Task: estimate the r²SCAN+U result for rhombohedral barium iron tungsten oxide (Ba₂FeWO₆) (space group R3̄m).
Answer: formation energy -2.64 eV per atom

Q: What does DFT-r2SCAN give for orthorhombic Ca₂AgGa₅ intermetallic (space group Cmcm)?
A: The reflectance dip wavelength is 530 nm and the reflectivity at the bottom of the spectral dip is 59 %.